ωB97M-V/SMD//B3LYP-D4 gives the HF2⁻ pathway for Si–N cleavage of the SiO_xN_y model cluster Si(OSiH3)(NH2)2-NHSiH3 in water (extra explicit waters: 3, etchant: 1 M, mechanism: associative) (remark: this method missed its lab check; probably overstates the barrier, as another protonated group would leave first; ωB97M-V's Si-N barriers are far below those from measured etch rates) a gas-phase electronic contribution to the activation free energy at 25 °C of 89.0 kJ/mol, an implicit solvation term in ΔG‡ (25 °C) of -5.6 kJ/mol, a vibrational zero-point term in the activation Gibbs energy at T = 25 °C of -2.5 kJ/mol, a thermal enthalpy contribution to ΔG‡ at 25 °C of -2.8 kJ/mol and a −TΔS contribution to ΔG‡ at 25 °C of 8.9 kJ/mol.

ωB97M-V/SMD//B3LYP-D4 gives Ge–H bond oxidation in GeH(GeH3)F-H (Ge cluster model) by aqueous HO2⁻ (reactants plus 3 explicit H2O, etchant conc. 1 M, multistep oxidative route) (remark: this method missed its lab check; probably too high, as this functional overestimates saddles with a long O-O bond; ωB97M-V's barriers for Ge and SiGe are far above those from measured etch rates) a gas-phase electronic contribution to the activation free energy at 25 °C of 125.9 kJ/mol, an implicit solvation term in ΔG‡ (25 °C) of 1.5 kJ/mol, a vibrational zero-point term in the activation Gibbs energy at T = 25 °C of -7.8 kJ/mol, a thermal enthalpy contribution to ΔG‡ at 25 °C of -1.9 kJ/mol and a −TΔS contribution to ΔG‡ at 25 °C of 3.9 kJ/mol.

ωB97M-V/SMD//B3LYP-D4 predicts that the aqueous cleavage of the Si-H bond of Si(SiH3)(NH2)(OH)-H (a cluster model of silicon with nitrogen) by OH⁻ (extra explicit waters: 3, etchant: 1 M, mechanism: associative) (remark: this method missed its lab check) has a gas-phase electronic contribution to the activation free energy at 25 °C of 34.1 kJ/mol, an implicit solvation term in ΔG‡ (25 °C) of 6.6 kJ/mol, a vibrational zero-point term in the activation Gibbs energy at T = 25 °C of -1.1 kJ/mol, a thermal enthalpy contribution to ΔG‡ at 25 °C of -3.5 kJ/mol and a −TΔS contribution to ΔG‡ at 25 °C of 8.5 kJ/mol.

ωB97M-V/SMD//B3LYP-D4 predicts that aqueous-phase scission of the silicon–oxygen bond in Si(OH)3-OSi(OH)3 (a molecular model for SiO2) by the HF2⁻ ion (1 further explicit water, etchant at 1 mol/L, associative path) (remark: this method missed its lab check; with so few waters the separated reactants lie too high, so the etchant seems too reactive) has a gas-phase electronic contribution to the activation free energy at 25 °C of 37.5 kJ/mol, an implicit solvation term in ΔG‡ (25 °C) of -2.1 kJ/mol, a vibrational zero-point term in the activation Gibbs energy at T = 25 °C of -1.1 kJ/mol, a thermal enthalpy contribution to ΔG‡ at 25 °C of -2.2 kJ/mol and a −TΔS contribution to ΔG‡ at 25 °C of 5.0 kJ/mol.

ωB97M-V/SMD//B3LYP-D4 predicts that aqueous-phase scission of the germanium–silicon bond in Ge(SiH3)2F-SiH3 (a molecular model for SiGe) by the F⁻ ion (3 more waters included explicitly, 1 mol dm⁻³ etchant, proceeds directly with no adduct) (remark: this method missed its lab check; ωB97M-V's barriers for Ge and SiGe are far above those from measured etch rates) has a gas-phase electronic contribution to the activation free energy at 25 °C of 16.3 kJ/mol, an implicit solvation term in ΔG‡ (25 °C) of 77.0 kJ/mol, a vibrational zero-point term in the activation Gibbs energy at T = 25 °C of -5.5 kJ/mol, a thermal enthalpy contribution to ΔG‡ at 25 °C of -1.8 kJ/mol and a −TΔS contribution to ΔG‡ at 25 °C of 60.2 kJ/mol.

ωB97M-V/SMD//B3LYP-D4 gives the aqueous cleavage of the Zr-O bond of ZrF3-OZr(OH)3 (a cluster model of ZrO2) by OH⁻ (3 further explicit waters, etchant at 1 mol/L, hydrolysis) (remark: this method missed its lab check; the metal has fewer neighbors than in many solids, so may react far more easily than its film; the metal may hold too few waters; ωB97M-V's barriers on metals are below measured ones; forms with a further bridge, which can be much lower, were left out) a gas-phase electronic contribution to the activation free energy at 25 °C of 36.0 kJ/mol, an implicit solvation term in ΔG‡ (25 °C) of 27.1 kJ/mol, a vibrational zero-point term in the activation Gibbs energy at T = 25 °C of -3.2 kJ/mol, a thermal enthalpy contribution to ΔG‡ at 25 °C of -2.4 kJ/mol and a −TΔS contribution to ΔG‡ at 25 °C of 4.9 kJ/mol.

ωB97M-V/SMD//B3LYP-D4 gives the aqueous cleavage of the As-O bond of As(OH)2-OAs(OH)2 (a cluster model of the native oxide of a III-V compound of As) by HF (3 more waters included explicitly, 1 mol dm⁻³ etchant, proceeds directly with no adduct) (remark: this method missed its lab check) a gas-phase electronic contribution to the activation free energy at 25 °C of 38.4 kJ/mol, an implicit solvation term in ΔG‡ (25 °C) of -9.9 kJ/mol, a vibrational zero-point term in the activation Gibbs energy at T = 25 °C of -2.5 kJ/mol, a thermal enthalpy contribution to ΔG‡ at 25 °C of 1.0 kJ/mol and a −TΔS contribution to ΔG‡ at 25 °C of 48.3 kJ/mol.

ωB97M-V/SMD//B3LYP-D4 predicts that the breaking of the Ga-N bond in a cluster model of GaN, Ga(OH)2(H2O)-NHGa(OH)2(H2O), on reaction with HBr in the aqueous phase (microsolvated by 3 additional H2O, c(preassociated etchant) = 1 mol/L, entering ligand first adds to the metal center) (remark: this method missed its lab check; the metal has fewer neighbors than in many solids, so may react far more easily than its film; the metal may hold too few waters; ωB97M-V's barriers on metals are below measured ones; forms with a further bridge, which can be much lower, were left out) has a gas-phase electronic contribution to the activation free energy at 25 °C of 64.8 kJ/mol, an implicit solvation term in ΔG‡ (25 °C) of -5.1 kJ/mol, a vibrational zero-point term in the activation Gibbs energy at T = 25 °C of -5.7 kJ/mol, a thermal enthalpy contribution to ΔG‡ at 25 °C of -1.8 kJ/mol and a −TΔS contribution to ΔG‡ at 25 °C of 4.5 kJ/mol.

ωB97M-V/SMD//B3LYP-D4 predicts that the aqueous etch step in which OH⁻ breaks the Si-N bond of Si(NH2)2-NH in silicon nitride modeled as the ring cluster Si(NH2)2NH(SiH2NH) (extra explicit waters: 3, etchant: 1 M, mechanism: associative) (remark: this method missed its lab check; ωB97M-V's Si-N barriers are far below those from measured etch rates) has a gas-phase electronic contribution to the activation free energy at 25 °C of -53.0 kJ/mol, an implicit solvation term in ΔG‡ (25 °C) of 38.9 kJ/mol, a vibrational zero-point term in the activation Gibbs energy at T = 25 °C of 12.3 kJ/mol, a thermal enthalpy contribution to ΔG‡ at 25 °C of -3.8 kJ/mol and a −TΔS contribution to ΔG‡ at 25 °C of 60.7 kJ/mol.

ωB97M-V/SMD//B3LYP-D4 gives Ge–H bond scission by OH⁻(aq) in the SiGe model cluster GeH2(SiH3)–H (3 more waters included explicitly, 1 mol dm⁻³ etchant, proceeds directly with no adduct) (remark: this method missed its lab check; ωB97M-V's barriers for Ge and SiGe are far above those from measured etch rates) a gas-phase electronic contribution to the activation free energy at 25 °C of 36.9 kJ/mol, an implicit solvation term in ΔG‡ (25 °C) of 34.8 kJ/mol, a vibrational zero-point term in the activation Gibbs energy at T = 25 °C of -2.1 kJ/mol, a thermal enthalpy contribution to ΔG‡ at 25 °C of -2.1 kJ/mol and a −TΔS contribution to ΔG‡ at 25 °C of 53.0 kJ/mol.

ωB97M-V/SMD//B3LYP-D4 predicts that hydrolytic Si–N scission by the acid H3O⁺(aq) in a Si(NH2)F2-NHSiH3 cluster representing silicon nitride (extra explicit waters: 3, etchant: 1 M, mechanism: associative) (remark: this method missed its lab check; probably overstates the barrier, as another protonated group would leave first; ωB97M-V's Si-N barriers are far below those from measured etch rates) has a gas-phase electronic contribution to the activation free energy at 25 °C of 39.6 kJ/mol, an implicit solvation term in ΔG‡ (25 °C) of 11.1 kJ/mol, a vibrational zero-point term in the activation Gibbs energy at T = 25 °C of -7.3 kJ/mol, a thermal enthalpy contribution to ΔG‡ at 25 °C of -0.4 kJ/mol and a −TΔS contribution to ΔG‡ at 25 °C of -0.5 kJ/mol.

ωB97M-V/SMD//B3LYP-D4 gives aqueous-phase scission of the silicon–nitrogen bond in Si(NH2)3-N(CH3)SiH3 (a molecular model for SiCN) by the F⁻ ion (extra explicit waters: 3, etchant: 1 M, mechanism: associative) (remark: this method missed its lab check; ωB97M-V's Si-N barriers are far below those from measured etch rates) a gas-phase electronic contribution to the activation free energy at 25 °C of -27.9 kJ/mol, an implicit solvation term in ΔG‡ (25 °C) of 26.9 kJ/mol, a vibrational zero-point term in the activation Gibbs energy at T = 25 °C of 11.6 kJ/mol, a thermal enthalpy contribution to ΔG‡ at 25 °C of -9.8 kJ/mol and a −TΔS contribution to ΔG‡ at 25 °C of 78.0 kJ/mol.

ωB97M-V/SMD//B3LYP-D4 predicts that NH4⁺-assisted Sn–O cleavage by aqueous HF2⁻ in the Sn(OH)3-OSn(OH)3 model of SnO2 (microsolvated by 3 additional H2O, c(preassociated etchant) = 1 mol/L, entering ligand first adds to the metal center) (remark: this method missed its lab check; the metal has fewer neighbors than in many solids, so may react far more easily than its film; the metal may hold too few waters; ωB97M-V's barriers on metals are below measured ones; forms with a further bridge, which can be much lower, were left out) has a gas-phase electronic contribution to the activation free energy at 25 °C of 40.9 kJ/mol, an implicit solvation term in ΔG‡ (25 °C) of 14.4 kJ/mol, a vibrational zero-point term in the activation Gibbs energy at T = 25 °C of -1.2 kJ/mol, a thermal enthalpy contribution to ΔG‡ at 25 °C of -1.7 kJ/mol and a −TΔS contribution to ΔG‡ at 25 °C of 1.8 kJ/mol.

ωB97M-V/SMD//B3LYP-D4 predicts that the aqueous cleavage of the Si-N bond of Si(NH2)2(OH)-NHSiH3 (a cluster model of silicon nitride) by F⁻ with NH4⁺ (3 further explicit waters, etchant at 1 mol/L, its parts already together, associative path) (remark: this method missed its lab check; probably overstates the barrier, as another protonated group would leave first; ωB97M-V's Si-N barriers are far below those from measured etch rates) has a gas-phase electronic contribution to the activation free energy at 25 °C of 89.5 kJ/mol, an implicit solvation term in ΔG‡ (25 °C) of -21.0 kJ/mol, a vibrational zero-point term in the activation Gibbs energy at T = 25 °C of -13.0 kJ/mol, a thermal enthalpy contribution to ΔG‡ at 25 °C of -0.4 kJ/mol and a −TΔS contribution to ΔG‡ at 25 °C of 0.8 kJ/mol.

ωB97M-V/SMD//B3LYP-D4 predicts that the aqueous cleavage of the Si-N bond of Si(NH2)2F-NHSiH3 (a cluster model of silicon nitride) by acetic acid (extra explicit waters: 3, etchant: 1 M, mechanism: associative) (remark: this method missed its lab check; probably overstates the barrier, as another protonated group would leave first; ωB97M-V's Si-N barriers are far below those from measured etch rates) has a gas-phase electronic contribution to the activation free energy at 25 °C of 53.8 kJ/mol, an implicit solvation term in ΔG‡ (25 °C) of 1.6 kJ/mol, a vibrational zero-point term in the activation Gibbs energy at T = 25 °C of -9.2 kJ/mol, a thermal enthalpy contribution to ΔG‡ at 25 °C of 0.4 kJ/mol and a −TΔS contribution to ΔG‡ at 25 °C of -1.0 kJ/mol.

ωB97M-V/SMD//B3LYP-D4 predicts that the Si-N bond-breaking reaction in wet etching of silicon nitride by aqueous F⁻ (cluster model SiF3-NH2) (extra explicit waters: 3, etchant: 1 M, mechanism: associative) (remark: this method missed its lab check; rough, as its top isn't a saddle; ωB97M-V's Si-N barriers are far below those from measured etch rates) has a gas-phase electronic contribution to the activation free energy at 25 °C of -75.7 kJ/mol, an implicit solvation term in ΔG‡ (25 °C) of 49.0 kJ/mol, a vibrational zero-point term in the activation Gibbs energy at T = 25 °C of 11.2 kJ/mol, a thermal enthalpy contribution to ΔG‡ at 25 °C of -1.2 kJ/mol and a −TΔS contribution to ΔG‡ at 25 °C of 55.8 kJ/mol.

ωB97M-V/SMD//B3LYP-D4 gives the aqueous oxidation of the Si-Si bond of SiH3-SiH3 (a cluster model of silicon) by peracetic acid with HF (3 additional explicit water molecules, 1 M preassociated etchant, single-step oxidation) (remark: this method missed its lab check) a gas-phase electronic contribution to the activation free energy at 25 °C of 92.1 kJ/mol, an implicit solvation term in ΔG‡ (25 °C) of -15.7 kJ/mol, a vibrational zero-point term in the activation Gibbs energy at T = 25 °C of -1.9 kJ/mol, a thermal enthalpy contribution to ΔG‡ at 25 °C of 0.2 kJ/mol and a −TΔS contribution to ΔG‡ at 25 °C of 46.1 kJ/mol.

ωB97M-V/SMD//B3LYP-D4 predicts that the aqueous cleavage of the Ge-S bond of Ge(OH)3-SGeH3 (a cluster model of sulfur-passivated germanium) by H3PO4 (3 further explicit waters, etchant at 1 mol/L, associative path) (remark: this method missed its lab check) has a gas-phase electronic contribution to the activation free energy at 25 °C of -56.6 kJ/mol, an implicit solvation term in ΔG‡ (25 °C) of 77.2 kJ/mol, a vibrational zero-point term in the activation Gibbs energy at T = 25 °C of 2.8 kJ/mol, a thermal enthalpy contribution to ΔG‡ at 25 °C of -4.5 kJ/mol and a −TΔS contribution to ΔG‡ at 25 °C of 66.4 kJ/mol.

ωB97M-V/SMD//B3LYP-D4 gives the aqueous cleavage of the Si-O bond of Si(OSiH3)3-OSiH3 (a cluster model of SiO2) by acid hydrolysis with H3O⁺ (3 further explicit waters, etchant at 1 mol/L, associative path) (remark: this method missed its lab check; the vibrations don't confirm a saddle; probably too high, as the hydronium must stay beside the bond) a gas-phase electronic contribution to the activation free energy at 25 °C of -0.4 kJ/mol, an implicit solvation term in ΔG‡ (25 °C) of 16.9 kJ/mol, a vibrational zero-point term in the activation Gibbs energy at T = 25 °C of 14.4 kJ/mol, a thermal enthalpy contribution to ΔG‡ at 25 °C of -6.3 kJ/mol and a −TΔS contribution to ΔG‡ at 25 °C of 74.3 kJ/mol.

ωB97M-V/SMD//B3LYP-D4 gives the aqueous cleavage of the Sn-O bond of Sn(OH)3-OGa(OH)2(H2O) (a cluster model of an oxide of In, Ga, Zn or Sn, such as IGZO or ITO) by HF2⁻ (3 further explicit waters, etchant at 1 mol/L, a path on which the metal first binds the new group) (remark: this method missed its lab check; the metal has fewer neighbors than in many solids, so may react far more easily than its film; the metal may hold too few waters; ωB97M-V's barriers on metals are below measured ones; forms with a further bridge, which can be much lower, were left out) a gas-phase electronic contribution to the activation free energy at 25 °C of 42.6 kJ/mol, an implicit solvation term in ΔG‡ (25 °C) of -2.0 kJ/mol, a vibrational zero-point term in the activation Gibbs energy at T = 25 °C of 2.2 kJ/mol, a thermal enthalpy contribution to ΔG‡ at 25 °C of -1.6 kJ/mol and a −TΔS contribution to ΔG‡ at 25 °C of 2.5 kJ/mol.

ωB97M-V/SMD//B3LYP-D4 predicts that Ge–Ge bond scission by OH⁻ in water for the germanium model cluster Ge(GeH3)F2–GeH3 (extra explicit waters: 3, etchant: 1 M, mechanism: associative) (remark: this method missed its lab check; ωB97M-V's barriers for Ge and SiGe are far above those from measured etch rates) has a gas-phase electronic contribution to the activation free energy at 25 °C of 125.0 kJ/mol, an implicit solvation term in ΔG‡ (25 °C) of 7.4 kJ/mol, a vibrational zero-point term in the activation Gibbs energy at T = 25 °C of -20.6 kJ/mol, a thermal enthalpy contribution to ΔG‡ at 25 °C of 0.6 kJ/mol and a −TΔS contribution to ΔG‡ at 25 °C of -6.4 kJ/mol.

ωB97M-V/SMD//B3LYP-D4 predicts that the Si-N bond-breaking reaction in wet etching of silicon nitride by aqueous F⁻ (cluster model Si(NH2)(OH)2-NHSiH3) (extra explicit waters: 3, etchant: 1 M, mechanism: associative) (remark: this method missed its lab check; ωB97M-V's Si-N barriers are far below those from measured etch rates) has a gas-phase electronic contribution to the activation free energy at 25 °C of -69.2 kJ/mol, an implicit solvation term in ΔG‡ (25 °C) of 62.1 kJ/mol, a vibrational zero-point term in the activation Gibbs energy at T = 25 °C of 10.5 kJ/mol, a thermal enthalpy contribution to ΔG‡ at 25 °C of -8.7 kJ/mol and a −TΔS contribution to ΔG‡ at 25 °C of 74.6 kJ/mol.

ωB97M-V/SMD//B3LYP-D4 predicts that the Si-O bond-breaking step in wet etching of a silylated oxide or low-k film by aqueous H2PO4⁻ (cluster model Si(CH3)3-OSi(OH)3) (3 more waters included explicitly, 1 mol dm⁻³ etchant, proceeds directly with no adduct) (remark: this method missed its lab check) has a gas-phase electronic contribution to the activation free energy at 25 °C of -41.0 kJ/mol, an implicit solvation term in ΔG‡ (25 °C) of 91.4 kJ/mol, a vibrational zero-point term in the activation Gibbs energy at T = 25 °C of 7.3 kJ/mol, a thermal enthalpy contribution to ΔG‡ at 25 °C of -0.5 kJ/mol and a −TΔS contribution to ΔG‡ at 25 °C of 56.5 kJ/mol.

ωB97M-V/SMD//B3LYP-D4 gives the aqueous cleavage of the Si-N bond of SiH2(NH2)-NHSiH3 (a cluster model of hydrogen-rich nitride or polysilazane) by OH⁻ (3 further explicit waters, etchant at 1 mol/L, associative path) (remark: this method missed its lab check; ωB97M-V's Si-N barriers are far below those from measured etch rates) a gas-phase electronic contribution to the activation free energy at 25 °C of -61.6 kJ/mol, an implicit solvation term in ΔG‡ (25 °C) of 41.5 kJ/mol, a vibrational zero-point term in the activation Gibbs energy at T = 25 °C of 10.6 kJ/mol, a thermal enthalpy contribution to ΔG‡ at 25 °C of -5.8 kJ/mol and a −TΔS contribution to ΔG‡ at 25 °C of 64.8 kJ/mol.

ωB97M-V/SMD//B3LYP-D4 predicts that the aqueous cleavage of the Si-F bond of SiH(SiH3)2-F (a cluster model of silicon after a halogen's etch) by water (helped by HF) (3 further explicit waters, etchant at 1 mol/L, direct path with no adduct) (remark: this method missed its lab check) has a gas-phase electronic contribution to the activation free energy at 25 °C of 42.5 kJ/mol, an implicit solvation term in ΔG‡ (25 °C) of -32.7 kJ/mol, a vibrational zero-point term in the activation Gibbs energy at T = 25 °C of 0.8 kJ/mol, a thermal enthalpy contribution to ΔG‡ at 25 °C of -2.7 kJ/mol and a −TΔS contribution to ΔG‡ at 25 °C of 59.2 kJ/mol.

ωB97M-V/SMD//B3LYP-D4 gives aqueous-phase scission of the scandium–oxygen bond in Sc(OH)2(H2O)-OSc(OH)2(H2O) (a molecular model for Sc2O3) by the F⁻ ion (3 additional explicit water molecules, 1 M etchant, pathway in which the metal first binds the incoming group) (remark: this method missed its lab check; the metal has fewer neighbors than in many solids, so may react far more easily than its film; the metal may hold too few waters; ωB97M-V's barriers on metals are below measured ones; forms with a further bridge, which can be much lower, were left out) a gas-phase electronic contribution to the activation free energy at 25 °C of -2.7 kJ/mol, an implicit solvation term in ΔG‡ (25 °C) of 42.8 kJ/mol, a vibrational zero-point term in the activation Gibbs energy at T = 25 °C of 3.3 kJ/mol, a thermal enthalpy contribution to ΔG‡ at 25 °C of -4.5 kJ/mol and a −TΔS contribution to ΔG‡ at 25 °C of 8.7 kJ/mol.

ωB97M-V/SMD//B3LYP-D4 predicts that the aqueous cleavage of the Si-O bond of Si(OH)2-O in the ring Si(OH)2O(Si(OH)2O)3 (a cluster model of SiO2) by F⁻ (extra explicit waters: 3, etchant: 1 M, mechanism: associative) (remark: this method missed its lab check) has a gas-phase electronic contribution to the activation free energy at 25 °C of 52.8 kJ/mol, an implicit solvation term in ΔG‡ (25 °C) of -6.7 kJ/mol, a vibrational zero-point term in the activation Gibbs energy at T = 25 °C of 0.8 kJ/mol, a thermal enthalpy contribution to ΔG‡ at 25 °C of -1.2 kJ/mol and a −TΔS contribution to ΔG‡ at 25 °C of 2.2 kJ/mol.

ωB97M-V/SMD//B3LYP-D4 gives the aqueous cleavage of the Si-O bond of Si(OSiH3)2(OH)-OSiH3 (a cluster model of SiO2) by HCl (3 further explicit waters, etchant at 1 mol/L, its parts already together, direct path with no adduct) (remark: this method missed its lab check) a gas-phase electronic contribution to the activation free energy at 25 °C of -40.2 kJ/mol, an implicit solvation term in ΔG‡ (25 °C) of 71.2 kJ/mol, a vibrational zero-point term in the activation Gibbs energy at T = 25 °C of 4.6 kJ/mol, a thermal enthalpy contribution to ΔG‡ at 25 °C of 4.2 kJ/mol and a −TΔS contribution to ΔG‡ at 25 °C of 47.3 kJ/mol.

ωB97M-V/SMD//B3LYP-D4 predicts that acid hydrolysis of the Ti–O bond in the TiO2 cluster model Ti(OH)3-OTi(OH)3 by aqueous H3O⁺ (microsolvated by 3 additional H2O, c(etchant) = 1 mol/L, bond hydrolysis) (remark: this method missed its lab check; the metal has fewer neighbors than in many solids, so may react far more easily than its film; the metal may hold too few waters; ωB97M-V's barriers on metals are below measured ones; forms with a further bridge, which can be much lower, were left out) has a gas-phase electronic contribution to the activation free energy at 25 °C of -99.2 kJ/mol, an implicit solvation term in ΔG‡ (25 °C) of 55.0 kJ/mol, a vibrational zero-point term in the activation Gibbs energy at T = 25 °C of 17.5 kJ/mol, a thermal enthalpy contribution to ΔG‡ at 25 °C of -8.7 kJ/mol and a −TΔS contribution to ΔG‡ at 25 °C of 75.4 kJ/mol.

ωB97M-V/SMD//B3LYP-D4 predicts that aqueous-phase scission of the silicon–tin bond in Si(OH)3-SnH3 (a molecular model for SiGeSn) by the OH⁻ ion (extra explicit waters: 3, etchant: 1 M, mechanism: associative) (remark: this method missed its lab check) has a gas-phase electronic contribution to the activation free energy at 25 °C of 38.8 kJ/mol, an implicit solvation term in ΔG‡ (25 °C) of 12.8 kJ/mol, a vibrational zero-point term in the activation Gibbs energy at T = 25 °C of -4.5 kJ/mol, a thermal enthalpy contribution to ΔG‡ at 25 °C of -2.5 kJ/mol and a −TΔS contribution to ΔG‡ at 25 °C of 5.3 kJ/mol.

ωB97M-V/SMD//B3LYP-D4 predicts that the breaking of the Al-N bond in a cluster model of AlN, Al(OH)2(H2O)-NHAl(OH)2(H2O), on reaction with H2SO4 in the aqueous phase (microsolvated by 3 additional H2O, c(preassociated etchant) = 1 mol/L, entering ligand first adds to the metal center) (remark: this method missed its lab check; the metal has fewer neighbors than in many solids, so may react far more easily than its film; the metal may hold too few waters; ωB97M-V's barriers on metals are below measured ones; forms with a further bridge, which can be much lower, were left out) has a gas-phase electronic contribution to the activation free energy at 25 °C of 66.8 kJ/mol, an implicit solvation term in ΔG‡ (25 °C) of 44.0 kJ/mol, a vibrational zero-point term in the activation Gibbs energy at T = 25 °C of -14.9 kJ/mol, a thermal enthalpy contribution to ΔG‡ at 25 °C of 3.4 kJ/mol and a −TΔS contribution to ΔG‡ at 25 °C of -8.8 kJ/mol.

ωB97M-V/SMD//B3LYP-D4 gives the attack of OH⁻ in water that splits the Si–O bond of the anionic borosilicate glass model cluster [Si(OH)3–OB(OH)3]⁻ (extra explicit waters: 3, etchant: 1 M, mechanism: associative) (remark: this method missed its lab check; continuum solvation is poor at so high a charge) a gas-phase electronic contribution to the activation free energy at 25 °C of 50.1 kJ/mol, an implicit solvation term in ΔG‡ (25 °C) of -3.2 kJ/mol, a vibrational zero-point term in the activation Gibbs energy at T = 25 °C of 3.9 kJ/mol, a thermal enthalpy contribution to ΔG‡ at 25 °C of -6.0 kJ/mol and a −TΔS contribution to ΔG‡ at 25 °C of 15.1 kJ/mol.